gas-phase silylation Sc(Me-amd)Cp2 + Si2H6 → Sc(SiH3)Cp2 + SiH3N(C(CH3)(NCH3))(CH3), Me-amd: N,N'-dimethylacetamidinate / ωB97X-D3(BJ) / length of the reacting Sc–N bond in the first reactant 2.18 Å / Sc–N Mayer bond order in the first reactant (reacting bond) 1.16 / Hirshfeld charge of Sc in the first reactant 0.42 e / interatomic distance of the second reactant's Si–Si bond involved in the reaction 2.33 Å / Mayer bond order for the Si-Si bond of the second reactant that undergoes reaction 0.95 / q_Hirshfeld(Si) at the reaction site in reactant 2 0.2 e